DD-RSH-CAM gives Zr substituting for Al in ordered In0.25Al0.75As (space group P-43m) (ordered alloy) a shortest Zr–As bond length, q = +1 of 2.59 Å, an off-center distance of the Zr dopant, charge state +1 of 0.02 Å, a shortest Zr–As bond length, q = -1 of 2.63 Å and an off-center distance of the Zr dopant, charge state -1 of 0.05 Å.